Simulation summary

PBEsol run on cubic Rh in Fm-3m finished: elastic constant C44 = 213.6 GPa, melting point = 2172 K, Poisson's ratio (Hill average) = 0.253, longitudinal speed of sound in a polycrystal = 6.481 km/s, transverse speed of sound in a polycrystal = 3.728 km/s, elastic Debye temperature = 517.8 K [expt.: C44 184 GPa (single crystal), melting point 1960 °C (ccp), Poisson's ratio 0.26 (fcc), longitudinal speed of sound 6194 m/s (fcc), transverse speed of sound 3465 m/s (polycrystal, 293 K), Debye temperature 480 K (low-temperature value)]
HSE06@PBE run on tetragonal KLaSn2O6 (potassium lanthanum tin oxide) in P4/mmm, (110) plane strained biaxially by +1% finished: theoretical smallest direct gap = 3.872 eV